Calculated properties

Pd₂CuIn (P4/mmm, no. 123), Li_{Cu}, 1 out of 8 | r2SCAN | cell length a 4.070 Å | c-axis lattice parameter 3.692 Å | average of the 12 shortest interatomic distances from the doping site 2.802 Å | relative change in mean atomic volume 0.274 %